{"formula": "Ca2CuVF10", "sg": "P-1", "xc": "PBE+U", "a-axis length [angstrom]": 5.639, "unit-cell parameter b [angstrom]": 5.650, "lattice parameter c [angstrom]": 8.173}